Computed values

According to HSE06, Ag2V2O7 in Fdd2 has a sizes of the largest moments within atomic spheres (Ag) of 0.51 μB. According to r2SCAN, Pt2In14Ga3O8F15 in R-3 has a density of 6.52 g/cm³. According to r²SCAN+rVV10, orthorhombic AgRbCsCl4 in Cmcm has a mean Bader charge (Cs) of 0.86 e, a mean Bader charge (Rb) of 0.88 e, a mean Bader charge (Ag) of 0.83 e and a mean Bader charge (Cl) of -0.64 e. At the r2SCAN level, CoPd3 in P4/mmm shows a colour CIELAB (L*) of 86, a colour CIELAB (a*) of 1, a colour CIELAB (b*) of 3 and a colour CIELAB (C*) of 3.